According to PBEsol+DMFT, a (100) film of CaPdNiP₂ (about 8 Å thick) has a highest long-lived on-site d-electron moment in the paramagnetic (PM) phase of 0.087 μ_B, a max. instantaneous d moment of 0.973 μ_B and a quasiparticle mass enhancement of 1.202. According to vdW-DF, Ni_Zn in chalcopyrite ZnSiAs₂ (I4̄2d, tetragonal) (1 in 8) (remark: doubtful: the moment doesn't fit the electron count, so bands are partly filled on this k-mesh) has a computed largest energy gap near the Fermi level of 0.877 eV and a computed energy gap between occupied and unoccupied states of 0.000 eV. In experiments on undoped ZnSiAs2 (chalcopyrite, I-42d), the band gap is 1.7 eV (300 K, direct).